Relaxed structures from a DFT study of Mg on Al's site at the Al core of the 90° Shockley partial in AlAs (F-43m)

They can include metastable forms and reference structures, such as a clean host or a free molecule. Learned potentials proposed many of the starting structures, and made any amorphous part.

The defect in the dipole's cell (Al287As288Mg, charge +1), relaxed in r2SCAN:
576
Lattice="19.6482 -19.728 0.0167 22.0094 19.728 -0.0284 0 0 16.0645" pbc="T T T"
As 20.467 -16.851 0.036
Al 22.755 -16.015 0.029
As 15.688 -13.562 0.029
As 22.65 -13.558 0.022
Al 18.008 -12.737 0.023
Al 24.935 -12.699 0.016
As 10.988 -10.283 0.03
As 17.977 -10.269 0.013
As 24.907 -10.253 0.008
Al 20.299 -9.45 0.008
Al 13.315 -9.438 0.023
Al 27.215 -9.447 0.003
As 13.346 -6.947 0.016
Al 15.7 -6.165 0.006
Al 29.543 -6.201 0.004
Al 8.619 -6.148 0.021
As 36.285 -3.782 -0.006
As 8.548 -3.675 0.014
As 15.822 -3.695 0.002
Al 3.824 -2.89 0.022
As 18.505 -0.422 0.003
As 38.298 -0.431 -0.009
Al 1.138 0.422 0.045
As 35.494 2.826 0.026
Al 37.812 3.7 0.011
As 30.654 6.104 0.02
As 16.731 6.202 -0.012
As 23.631 6.172 -0.008
Al 32.994 6.948 0.007
Al 19.045 7.008 -0.012
Al 25.97 6.978 -0.002
As 26.001 9.446 0
As 19.057 9.459 -0.003
Al 14.466 10.247 0.009
Al 21.366 10.279 -0.005
Al 28.331 10.26 0.008
As 14.435 12.681 0.042
As 21.323 12.736 -0.001
As 28.308 12.735 -0.002
Al 16.726 13.506 -0.008
Al 23.632 13.553 -0.004
As 23.526 16.013 -0.003
Al 18.893 16.833 -0.006
As 3.476 -0.436 0.065
Al 30.652 3.616 0.051
Al 31.935 -3.015 0.167
As 32.501 -0.612 0.661
As 34.763 -0.608 1.794
As 12.187 -3.546 1.948
As 28.808 -0.471 1.871
Al 24.368 0.426 1.917
Mg 11.051 0.589 1.933
As 17.001 -16.847 2.039
Al 19.305 -16.016 2.039
As 19.183 -13.558 2.029
As 26.091 -13.54 2.012
Al 14.477 -12.778 2.034
Al 21.488 -12.734 2.023
As 14.473 -10.288 2.028
As 21.453 -10.276 2.014
As 28.344 -10.28 2.011
Al 16.807 -9.461 2.023
Al 30.653 -9.501 2.001
Al 9.826 -9.434 2.04
Al 23.758 -9.444 2.012
As 30.64 -7.079 1.999
As 16.848 -6.985 2.02
As 23.785 -6.99 1.999
As 9.832 -6.933 2.032
Al 19.187 -6.17 2.007
Al 26.096 -6.175 1.995
Al 12.163 -6.066 2.001
As 5.04 -3.696 2.042
As 19.316 -3.703 2.002
As 26.187 -3.718 1.977
Al 35.15 -3.036 2.019
Al 14.615 -2.866 1.972
Al 21.663 -2.865 1.986
Al 28.502 -2.928 1.984
As 7.069 -0.406 2.016
As 14.958 -0.397 2.009
As 22.002 -0.414 1.962
Al 4.632 0.429 2.026
Al 17.387 0.443 1.996
Al 39.344 0.428 2.014
As 4.271 2.873 2.02
As 17.713 2.884 1.995
As 24.69 2.874 1.975
As 10.972 3.08 1.964
Al 34.202 3.565 2.022
Al 6.531 3.748 1.966
Al 20.052 3.713 1.994
Al 27.071 3.662 1.984
Al 13.238 3.843 2.034
As 27.141 6.136 1.998
As 34.152 6.069 2.01
As 20.162 6.17 2.001
As 13.31 6.261 1.998
Al 29.49 6.941 2.034
Al 8.733 7.013 1.995
Al 15.617 7.024 2.008
Al 22.486 6.996 2.002
As 29.512 9.432 2.017
As 15.616 9.456 2.017
As 22.516 9.457 2.007
Al 17.914 10.278 2.011
Al 24.839 10.273 2.009
As 17.866 12.725 2.018
As 24.809 12.74 2.01
Al 20.159 13.554 2.009
Al 27.131 13.559 2.012
As 20.045 16.01 2.009
Al 22.331 16.844 2.002
As 22.029 19.302 2.012
Al 32.936 -6.301 2.092
Al 7.372 -2.883 2.06
As 31.765 2.78 2.104
As 32.895 -3.879 2.202
Al 31.061 0.4 2.341
Al 27.715 0.386 3.873
As 20.468 -16.856 4.045
Al 22.757 -16.02 4.041
As 15.682 -13.576 4.036
As 22.64 -13.569 4.032
Al 18.002 -12.749 4.033
Al 24.93 -12.737 4.023
As 10.99 -10.295 4.042
As 17.978 -10.283 4.026
As 24.888 -10.291 4.017
Al 20.297 -9.46 4.02
Al 27.187 -9.48 4.012
Al 13.311 -9.426 4.029
As 20.335 -6.997 4.009
As 27.179 -7.047 4.005
As 13.328 -6.924 4.016
Al 29.496 -6.321 4.006
Al 22.652 -6.163 4.004
Al 8.671 -6.082 4.049
Al 15.685 -6.136 4.019
As 29.488 -3.912 3.976
As 15.773 -3.653 4.008
As 22.773 -3.705 3.991
Al 3.802 -2.893 4.039
Al 18.166 -2.867 4
Al 25.098 -2.876 3.983
As 3.499 -0.429 4.024
As 18.498 -0.413 3.994
As 25.388 -0.424 3.958
As 38.132 -0.422 3.955
Al 1.143 0.419 4.031
Al 20.88 0.426 3.976
Al 35.738 0.402 3.964
As 28.218 2.82 4.008
As 14.296 2.904 4.017
As 21.191 2.875 3.989
As 35.461 2.851 4.016
As 7.644 3.017 4.042
Al 16.616 3.718 4.014
Al 23.541 3.699 3.989
Al 37.798 3.685 4.007
Al 9.952 3.796 4.019
As 9.868 6.229 4.028
As 16.719 6.17 4.016
As 23.644 6.164 4.001
Al 32.993 6.935 4.025
Al 19.03 6.996 4.012
Al 25.985 6.974 4.01
Al 12.161 7.051 4.004
As 12.15 9.473 4.006
As 19.05 9.451 4.02
As 26.019 9.45 4.013
Al 14.467 10.237 4.034
Al 21.358 10.277 4.016
Al 28.351 10.28 4.025
As 21.314 12.736 4.02
As 28.35 12.773 4.019
Al 16.713 13.529 4.034
Al 23.622 13.552 4.015
As 23.508 16.015 4.014
Al 18.87 16.854 4.007
As 36.265 -3.75 4.068
As 8.7 -3.56 4.057
Al 11.144 -2.794 4.075
Al 13.888 0.464 4.053
Al 7.657 0.633 4.093
Al 30.634 3.615 4.112
As 30.647 6.1 4.061
As 14.44 12.661 4.072
Al 31.711 -3.025 4.187
As 11.5 -0.35 4.263
As 31.206 -0.613 4.583
As 28.894 -0.631 5.744
As 16.967 -16.856 6.048
Al 19.28 -16.033 6.047
As 19.168 -13.572 6.043
As 26.075 -13.521 6.047
Al 14.515 -12.742 6.047
Al 21.474 -12.747 6.039
As 14.492 -10.265 6.03
As 21.44 -10.289 6.03
As 28.335 -10.257 6.027
Al 23.744 -9.459 6.021
Al 30.647 -9.479 6.034
Al 16.821 -9.449 6.031
As 30.627 -7.057 6.037
As 16.858 -6.978 6.014
As 23.763 -7.007 6.013
Al 19.195 -6.165 6.014
Al 26.072 -6.204 6.012
As 26.141 -3.757 5.998
As 5.013 -3.717 6.043
As 19.321 -3.702 5.996
Al 28.464 -3.044 5.986
Al 7.335 -2.902 6.036
Al 21.667 -2.866 6
As 34.823 -0.454 6.021
As 15.025 -0.371 6.047
As 21.991 -0.416 5.984
Al 4.548 0.423 6.049
Al 17.403 0.437 6.017
Al 24.343 0.422 5.994
Al 39.269 0.412 6.001
As 4.246 2.873 6.04
As 17.749 2.879 6.004
As 24.677 2.872 6.001
Al 20.074 3.709 6
Al 27.053 3.662 6.011
Al 13.293 3.861 6.033
As 27.136 6.135 6.021
As 20.174 6.168 6.013
As 34.204 6.15 6.033
As 13.309 6.276 6.009
Al 8.714 7.043 6.019
Al 15.621 7.033 6.027
Al 22.495 6.99 6.011
As 29.508 9.43 6.038
As 15.616 9.466 6.045
As 22.519 9.451 6.018
Al 17.913 10.29 6.029
Al 24.84 10.263 6.02
As 17.863 12.737 6.044
As 24.802 12.729 6.019
Al 27.12 13.543 6.022
Al 20.153 13.574 6.025
As 20.033 16.032 6.024
Al 22.322 16.858 6.019
As 22.008 19.315 5.999
Al 9.827 -9.452 6.055
As 9.836 -6.954 6.055
Al 32.925 -6.26 6.084
Al 12.184 -6.128 6.062
As 32.868 -3.837 6.147
As 12.246 -3.636 6.1
Al 35.088 -2.91 6.064
Al 14.651 -2.831 6.053
As 6.906 -0.438 6.09
As 31.956 2.839 6.099
As 11.028 2.991 6.076
Al 34.282 3.68 6.06
Al 6.496 3.772 6.078
Al 29.484 6.944 6.062
Al 32.548 0.43 6.317
Al 11.459 0.632 6.526
As 25.56 -0.42 7.939
Al 28.037 0.346 7.901
As 22.631 -13.569 8.048
Al 24.91 -12.704 8.043
As 17.976 -10.277 8.042
As 24.88 -10.265 8.033
Al 20.296 -9.455 8.038
Al 27.182 -9.458 8.031
As 13.37 -6.994 8.038
As 20.332 -6.991 8.027
As 27.178 -7.027 8.027
Al 29.484 -6.257 8.043
Al 15.711 -6.168 8.03
Al 22.653 -6.16 8.024
As 29.51 -3.842 8.03
As 15.842 -3.698 8.016
As 22.779 -3.698 8.01
Al 10.84 -2.917 8.035
Al 18.206 -2.876 8.013
Al 25.107 -2.852 8.005
As 18.554 -0.428 7.985
As 38.207 -0.415 8.038
Al 1.141 0.415 8.041
Al 20.889 0.424 7.99
Al 13.921 0.68 8.021
As 28.266 2.812 7.989
As 21.196 2.874 8.008
As 14.426 3.058 8.022
Al 23.54 3.703 8.011
Al 37.79 3.685 8.042
Al 9.9 3.843 8.047
Al 16.72 3.79 8.021
As 16.762 6.225 8.029
As 23.638 6.163 8.022
As 9.86 6.263 8.025
Al 12.167 7.045 8.024
Al 19.064 7.028 8.023
Al 25.976 6.962 8.029
As 25.998 9.431 8.032
As 12.157 9.467 8.022
As 19.068 9.475 8.032
Al 28.326 10.24 8.047
Al 21.373 10.293 8.026
As 21.325 12.75 8.028
As 28.29 12.711 8.038
Al 16.697 13.566 8.046
Al 23.632 13.563 8.028
As 23.521 16.024 8.022
Al 18.855 16.861 8.034
As 20.447 -16.861 8.055
Al 22.731 -16.024 8.062
As 15.685 -13.572 8.059
Al 18.003 -12.745 8.054
As 10.991 -10.299 8.067
Al 13.325 -9.471 8.051
Al 8.599 -6.191 8.063
As 8.505 -3.727 8.072
As 36.233 -3.716 8.078
Al 3.817 -2.882 8.062
Al 31.764 -2.944 8.142
As 10.059 -0.553 8.058
As 31.445 -0.58 8.132
As 3.508 -0.422 8.084
Al 35.82 0.35 8.138
Al 7.862 0.481 8.147
As 35.475 2.826 8.058
As 7.652 2.927 8.059
Al 30.667 3.571 8.096
As 30.662 6.073 8.06
Al 32.995 6.932 8.051
Al 14.459 10.275 8.051
As 14.417 12.71 8.084
Al 11.509 0.603 9.58
As 12.262 -3.643 9.95
As 15.121 -0.378 9.932
Al 24.376 0.412 9.941
As 26.065 -13.508 10.041
As 21.446 -10.279 10.048
As 28.335 -10.243 10.037
Al 30.654 -9.48 10.042
Al 23.748 -9.447 10.046
As 30.643 -7.062 10.035
As 16.856 -6.991 10.046
As 23.77 -6.994 10.036
Al 19.193 -6.17 10.038
Al 26.078 -6.176 10.032
Al 12.188 -6.133 10.016
As 19.324 -3.705 10.029
As 26.162 -3.725 10.022
Al 21.669 -2.865 10.017
Al 28.472 -2.923 10.024
Al 14.671 -2.826 9.987
As 28.801 -0.482 10.04
As 22.008 -0.415 9.989
Al 17.461 0.436 9.975
Al 39.359 0.419 10.025
As 17.772 2.882 10.022
As 24.698 2.865 10.009
As 11.012 2.963 10.013
Al 27.084 3.642 10.011
Al 20.086 3.716 10.02
Al 6.469 3.783 10.035
Al 13.277 3.844 10.014
As 27.146 6.121 10.03
As 20.181 6.173 10.029
As 13.307 6.265 10.037
Al 15.619 7.031 10.035
Al 22.497 7 10.029
Al 8.702 7.059 10.019
As 15.615 9.466 10.048
As 22.523 9.461 10.035
Al 17.912 10.29 10.037
Al 24.842 10.276 10.037
As 17.863 12.737 10.04
As 24.809 12.743 10.039
Al 20.156 13.566 10.036
Al 27.127 13.567 10.047
As 20.043 16.018 10.028
Al 22.328 16.849 10.029
As 22.053 19.308 10.022
As 16.992 -16.851 10.069
Al 19.293 -16.023 10.069
As 19.18 -13.562 10.06
Al 14.48 -12.789 10.071
Al 21.482 -12.738 10.058
As 14.481 -10.303 10.064
Al 16.811 -9.466 10.054
Al 9.826 -9.446 10.076
As 9.837 -6.946 10.068
Al 32.914 -6.189 10.107
As 5.03 -3.691 10.076
Al 7.343 -2.818 10.104
Al 35.109 -2.8 10.087
As 34.592 -0.427 10.084
Al 4.617 0.426 10.118
As 31.804 2.731 10.146
As 4.227 2.87 10.051
Al 34.221 3.546 10.078
As 34.16 6.057 10.052
Al 29.499 6.917 10.069
As 29.514 9.413 10.054
As 32.866 -3.751 10.171
As 6.979 -0.362 10.237
Al 31.215 0.305 10.323
As 11.88 -0.43 11.785
Al 27.655 0.397 11.95
Al 35.92 0.378 11.911
Al 27.181 -9.464 12.045
As 20.333 -6.993 12.049
As 27.178 -7.036 12.04
As 13.341 -6.948 12.05
Al 29.497 -6.315 12.04
Al 22.65 -6.162 12.045
Al 15.692 -6.145 12.042
As 29.489 -3.909 12.012
As 15.794 -3.662 12.025
As 22.764 -3.704 12.036
Al 18.181 -2.867 12.029
Al 25.088 -2.88 12.029
Al 11.189 -2.813 11.993
As 18.531 -0.416 12.008
As 25.342 -0.425 12.018
As 38.28 -0.415 12.042
Al 20.893 0.427 12.004
Al 14.128 0.457 11.986
As 14.354 2.905 12.001
As 21.202 2.877 12.028
As 7.576 3.014 12.042
Al 16.655 3.729 12.02
Al 23.546 3.705 12.017
Al 37.81 3.697 12.048
Al 9.852 3.835 12.024
As 16.732 6.176 12.038
As 23.649 6.17 12.032
As 9.864 6.265 12.005
Al 19.041 6.999 12.033
Al 25.987 6.983 12.03
Al 12.16 7.06 12.035
As 12.156 9.483 12.042
As 19.056 9.45 12.039
As 26.023 9.46 12.04
Al 21.361 10.278 12.042
As 21.317 12.735 12.042
As 28.361 12.787 12.046
Al 16.716 13.554 12.049
Al 23.622 13.553 12.044
As 23.505 16.012 12.04
Al 18.892 16.858 12.04
As 20.455 -16.854 12.08
Al 22.743 -16.02 12.082
As 15.696 -13.565 12.076
As 22.635 -13.566 12.068
Al 18.012 -12.741 12.069
Al 24.922 -12.726 12.064
As 10.991 -10.303 12.078
As 17.982 -10.276 12.062
As 24.884 -10.281 12.053
Al 20.3 -9.455 12.057
Al 13.316 -9.443 12.063
Al 8.681 -6.045 12.072
As 36.278 -3.731 12.052
As 8.716 -3.513 12.074
Al 3.794 -2.883 12.074
As 3.473 -0.426 12.094
Al 1.142 0.42 12.065
As 28.211 2.82 12.055
As 35.503 2.839 12.068
Al 30.647 3.564 12.136
As 30.655 6.065 12.099
Al 32.994 6.926 12.056
Al 14.464 10.269 12.053
Al 28.356 10.291 12.05
As 14.435 12.702 12.07
Al 31.713 -3.025 12.217
Al 8.064 0.618 12.285
As 31.236 -0.617 12.742
Al 10.401 0.655 13.381
As 28.917 -0.611 13.784
As 28.342 -10.247 14.05
As 26.163 -3.752 14.04
As 19.31 -3.697 14.042
Al 28.483 -3.021 14.008
Al 21.655 -2.863 14.041
As 34.912 -0.454 13.97
As 15.099 -0.429 14.035
As 21.95 -0.41 14.042
Al 17.469 0.434 14.037
Al 24.289 0.441 14.026
Al 39.378 0.428 14.042
As 17.742 2.88 14.037
As 24.664 2.885 14.04
As 10.973 2.977 13.99
Al 20.072 3.713 14.035
Al 27.034 3.696 14.027
Al 13.238 3.791 13.966
As 13.296 6.22 14.027
As 20.172 6.169 14.043
Al 8.715 7.05 14.022
Al 15.602 7.015 14.038
Al 22.494 6.993 14.04
As 22.519 9.453 14.048
Al 17.911 10.267 14.048
Al 24.841 10.267 14.049
As 17.871 12.712 14.046
As 24.806 12.733 14.049
Al 27.124 13.555 14.048
As 20.052 16.011 14.049
As 16.988 -16.848 14.092
Al 19.294 -16.021 14.09
As 19.18 -13.561 14.082
As 26.077 -13.515 14.081
Al 14.516 -12.736 14.081
Al 21.485 -12.738 14.078
As 14.49 -10.258 14.076
As 21.449 -10.28 14.068
Al 23.753 -9.452 14.062
Al 30.654 -9.471 14.068
Al 9.827 -9.437 14.079
Al 16.82 -9.444 14.066
As 16.852 -6.972 14.053
As 23.775 -7 14.054
As 30.648 -7.044 14.067
As 9.839 -6.935 14.076
Al 32.951 -6.263 14.108
Al 19.19 -6.162 14.054
Al 26.087 -6.2 14.053
Al 12.185 -6.109 14.07
As 5.024 -3.71 14.066
As 12.25 -3.614 14.076
Al 14.659 -2.882 14.067
Al 35.15 -2.915 14.058
Al 7.334 -2.834 14.066
Al 4.542 0.425 14.118
As 4.245 2.878 14.076
Al 34.309 3.674 14.079
Al 6.503 3.771 14.073
As 34.205 6.146 14.068
As 27.129 6.161 14.051
Al 29.482 6.953 14.076
As 29.51 9.441 14.064
As 15.608 9.453 14.057
Al 20.16 13.556 14.053
Al 22.337 16.848 14.054
As 22.067 19.31 14.057
As 32.922 -3.833 14.162
As 6.842 -0.416 14.151
As 31.97 2.812 14.169
Al 32.661 0.428 14.433
As 10.562 -0.363 15.694
Al 27.921 0.415 15.883
As 22.779 -3.695 16.045
Al 25.109 -2.859 16.034
Al 10.862 -2.795 15.985
As 25.519 -0.412 15.954
Al 8.145 0.438 16.017
Al 35.979 0.385 15.971
Al 14.316 0.661 16.011
As 7.674 2.88 16.045
As 28.242 2.855 16.01
As 14.313 3.043 16.038
Al 23.523 3.714 16.047
Al 9.888 3.844 16.002
Al 16.668 3.765 16.041
As 9.861 6.264 16.024
Al 12.169 7.024 16.04
As 12.163 9.449 16.046
As 20.333 -6.986 16.063
As 27.232 -6.998 16.061
Al 22.655 -6.158 16.058
As 29.609 -3.744 16.054
Al 18.19 -2.877 16.058
Al 20.853 0.431 16.052
As 21.176 2.879 16.052
